Calculated properties

- Rb2MgS3 (P-1), no spin: r2SCAN+rVV10 theoretical lowest direct bandgap 2.68 eV
- Na<sub>3</sub>LiMo<sub>6</sub>Se<sub>8</sub> (P-1, No. 2): HSE06 theoretical lowest direct bandgap 1.92 eV, theoretical E<sub>g</sub> (with SOC) 1.81 eV
- RbYThTiO<sub>6</sub> (P4/nmm, No. 129): HSE06 theoretical lowest direct bandgap 3.52 eV
- 6H-gallium arsenide: r²SCAN theoretical lowest direct bandgap 0.96 eV [experiment: GaAs (F-43m): band gap = 1.42 eV (300 K, bulk)]
- Cs2Ge2O3 (I213): HSE06 theoretical lowest direct bandgap 2.41 eV
- Pm<sub>2</sub>Ti<sub>2</sub>O<sub>7</sub> (Fd-3m, No. 227): HSE06 (remark: 4f levels left out) theoretical lowest direct bandgap 4.48 eV, theoretical E<sub>g</sub> (with SOC) 4.47 eV
- Bi<sub>10</sub>Ge<sub>4</sub>O<sub>23</sub> (P1, No. 1): HSE06 theoretical lowest direct bandgap 3.37 eV
- ScAlSF<sub>4</sub> (P4/mmm, No. 123): HSE06 theoretical lowest direct bandgap 2.21 eV
- Ca<sub>9</sub>Lu<sub>2</sub>O<sub>12</sub> (C2/m, No. 12): HSE06 theoretical lowest direct bandgap 5.24 eV, crystallographic density D<sub>x</sub> 4.58 g/cc, formation energy ΔE<sub>cp</sub> relative to the most competing phases 37 meV atom⁻¹
- HfSiTe<sub>4</sub> (Cmc2<sub>1</sub>, No. 36): HSE06 theoretical lowest direct bandgap 0.74 eV, theoretical E<sub>g</sub> (with SOC) 0.59 eV
- Mg<sub>3</sub>Nb<sub>2</sub>O<sub>8</sub> (Cmce, No. 64): HSE06 theoretical lowest direct bandgap 6.18 eV, theoretical E<sub>g</sub> (with SOC) 6.11 eV
- NdWN3 (Pca21): r²SCAN (remark: 4f levels left out) theoretical lowest direct bandgap 1.53 eV, theoretical E<sub>g</sub> (with SOC) 1.43 eV
- Li<sub>3</sub>SiS (R-3m, No. 166): HSE06 theoretical lowest direct bandgap 1.79 eV
- Ga3P6N13 (R3m): HSE06 theoretical lowest direct bandgap 4.88 eV, theoretical E<sub>g</sub> (with SOC) 4.87 eV
- Lu2Sn2O7 (Fd-3m): HSE06 theoretical lowest direct bandgap 4.42 eV, theoretical E<sub>g</sub> (with SOC) 4.40 eV
- γ-tin nitride: r2SCAN+rVV10 theoretical lowest direct bandgap 0.97 eV [experiment: band gap = 1.55 eV (γ, spinel)]
- Se<sub>6</sub>S (C2, No. 5): HSE06 theoretical lowest direct bandgap 2.66 eV, theoretical E<sub>g</sub> (with SOC) 2.52 eV, crystallographic density D<sub>x</sub> 3.49 g/cc, formation energy ΔE<sub>cp</sub> relative to the most competing phases 9 meV atom⁻¹
- Ba<sub>3</sub>Ga<sub>3</sub>Ti<sub>2</sub>NbO<sub>14</sub> (P321, No. 150): PBEsol theoretical lowest direct bandgap 3.65 eV
- chalcopyrite ZnSiP2 (I-42d): HSE06 theoretical lowest direct bandgap 2.00 eV, crystallographic density D<sub>x</sub> 3.38 g/cc, formation energy ΔE<sub>cp</sub> relative to the most competing phases -146 meV atom⁻¹ [experiment: smallest direct gap = 2.96 eV (300 K, electroreflectance), density = 3.39 g/cm³ (X-ray)]
- Cr<sub>4</sub>O<sub>3</sub>(AsO<sub>4</sub>)<sub>2</sub> (P-1, No. 2): HSE06 theoretical lowest direct bandgap 3.40 eV
- CoAlO<sub>3</sub> (P2<sub>1</sub>/c, No. 14): HSE06 theoretical lowest direct bandgap 3.84 eV
- LaBiHfO<sub>6</sub> (P312, No. 149): HSE06 theoretical lowest direct bandgap 3.60 eV
- Sn<sub>2</sub>GeI<sub>6</sub> (Fddd, No. 70): HSE06 theoretical lowest direct bandgap 2.51 eV
- Tl<sub>2</sub>SrO<sub>2</sub> (R-3m, No. 166): HSE06 theoretical lowest direct bandgap 2.67 eV, theoretical E<sub>g</sub> (with SOC) 2.35 eV, crystallographic density D<sub>x</sub> 8.10 g/cc, formation energy ΔE<sub>cp</sub> relative to the most competing phases -28 meV atom⁻¹